Simulation summary

m-hafnia, Lu_{Hf}-Zr_{Hf} pair, charge 0, spin 1/2, about C1 symmetry, nucleus: Hf with 7 O at 2.04 to 2.20 Å, 2.11 Å from the atom with the most spin
functional: DFT-HSE06
local spin population from Voronoi analysis: -0.015 electrons
integrated s spin density inside the atomic PAW sphere: -0.001 electrons
local p-channel spin population (PAW-sphere projection): -0.001 electrons
d contribution to the site's PAW-sphere spin magnetisation: -0.016 electrons

α-Al2O3 [R-3c], Li on Al's site, charge -1, spin 1/2, about C1 symmetry, nucleus: Li with 5 O at 1.83 to 2.23 Å, part of the defect, 2.41 Å from the atom with the most spin
functional: DFT-HSE06
⁷Li principal hyperfine coupling constant of smallest magnitude: 1.43 MHz
⁷Li principal hyperfine coupling constant of intermediate magnitude: -4.26 MHz
⁷Li principal hyperfine coupling constant of largest magnitude: -4.34 MHz